First-principles data

| Formula | Space group | Case | Functional | Net p spin on the atom (in its PAW sphere) [electrons] |
|---|---|---|---|---|
| quartz (SiO2) | P3221 | germanium–sulfur defect pair (Ge_Si–S_O), charge +1, spin 1/2, about C1 symmetry, nucleus: O with 2 Si at 1.62 Å, 2.88 Å from the atom with the most spin | HSE06 | 0.022 |